First-principles data

Pt2Si (space group I4/mmm); vdW-DF; N(E) within ~0.2 eV of E_F 0.257 states/eV per atom; mean Fermi velocity ⟨v_F⟩ 10.52 10⁵ m/s
GeTe, sheet; PBEsol; mean in-plane stiffness (2D Young's modulus) 49.67 N/m
PtCoFe2 (space group Amm2); r2SCAN; magnetic moment 2.04 μB/atom
GaBAsP (space group R3m); LDA; calculated lowest direct bandgap 1.393 eV